Ba4N2F [R-3m], As substituting for N, 1 in 8 | HSE06 | density of states within about 0.4 eV of the Fermi level 0.203 states/eV per atom